DFT results

Compound, Space group, System, Theory, Calculated energy gap [eV]
Ta₅Ru, -, "(010)-oriented film, film thickness ~14 Å, {110}-oriented with respect to the parent cubic axes, Hf in place of the outermost Ta", AM05, 0.0
Rh2NiSn, Fm-3m, "(110) surface, 8.6 Å film", HSE12, 0.0
LaAu4AgGa2, R-3m, "(11-20) surface, 8.9 Å film", HSEsol, 0.0
NbPd2, Immm, -, hybrid DFT (HSE06), 0.0